Calculated properties

At the r2SCAN meta-GGA level, MgCd₄Hg₃S₈ [No. 156] shows a theoretical maximum gap around the Fermi energy of 0.756 eV and a theoretical occupied-unoccupied gap of 0.756 eV.
At the r2SCAN meta-GGA level, substitutional I on the Te site in Na₅CuO₂Te [No. 123] (1-in-4 replacement) shows a ΔE_sub of 0.55 eV.
According to HSEsol, the (112̄0) surface plane of Cs₂PbF₆ [No. 164] (12.8 Å thick film) has an E_vac − E_CBM of 3.89 eV.
At the HSE06 hybrid DFT level, Au₂Ag₃Zn₆ [No. 12] (remark: doubtful) shows a near-Fermi-level density of states (DOS, window half-width ≈ 0.4 eV) of 0.259 states/eV per atom.